{"formula": "SrCoO6Cl", "sg": "P312", "xc": "LDA+U", "lowest zone-center optical phonon frequency (negative if imaginary) [1/cm]": 135.6, "ε_∞ (isotropic average)": 4.680, "polarization-averaged long-wavelength refractive index": 2.163}